DFT results

ScMgZrAl in F-43m | r2SCAN meta-GGA | absorption of a small sphere in water (400 to 700 nm): 16 μm²/μm³ | absorption of a small sphere in water (700 to 1350 nm): 4.5 μm²/μm³
tetragonal ZnNb₂Ti in P4/mmm, tetragonal | r2SCAN meta-GGA | absorption of a small sphere in water (400 to 700 nm): 11 μm²/μm³ | absorption of a small sphere in water (700 to 1350 nm): 4.2 μm²/μm³
Pd7Ga2Sn in I4/mmm | r2SCAN meta-GGA | absorption of a small sphere in water (400 to 700 nm): 18 μm²/μm³ | absorption of a small sphere in water (700 to 1350 nm): 4.4 μm²/μm³
rhombohedral Sn₄AuPd₂ in R3̄m, rhombohedral | r2SCAN meta-GGA | absorption of a small sphere in water (400 to 700 nm): 12 μm²/μm³ | absorption of a small sphere in water (700 to 1350 nm): 4.0 μm²/μm³
cubic Cu₆TlO₈I in Fm3̄m, cubic | r2SCAN meta-GGA | absorption of a small sphere in water (400 to 700 nm): 20 μm²/μm³ | absorption of a small sphere in water (700 to 1350 nm): 6.1 μm²/μm³
tetragonal RhCoV₂ in P4/mmm, tetragonal | r2SCAN meta-GGA | absorption of a small sphere in water (400 to 700 nm): 8.3 μm²/μm³ | absorption of a small sphere in water (700 to 1350 nm): 3.7 μm²/μm³
monoclinic PdIr₃Zr₄ in Pm, monoclinic | r2SCAN meta-GGA | absorption of a small sphere in water (400 to 700 nm): 11 μm²/μm³ | absorption of a small sphere in water (700 to 1350 nm): 5.4 μm²/μm³
ScNi5 in F-43m | r2SCAN meta-GGA | absorption of a small sphere in water (400 to 700 nm): 16 μm²/μm³ | absorption of a small sphere in water (700 to 1350 nm): 3.6 μm²/μm³